Calculated properties

interstitial fluorine in an a-HfO$_{2}$ stack contacted on both sides by TiN(001) electrodes, with an O excess of 5.2 nm⁻², 8.8 Å from the outermost electrode plane at interface 1, in a-HfO$_{2}$, 8.6×10¹³ cm⁻² / LAK (remark: one site in one model; only one void was searched; not checked against measurements) / formation energy at the Fermi energy of the electrode, using the F$_{2}$ molecule as the chemical potential reference: -3.36 eV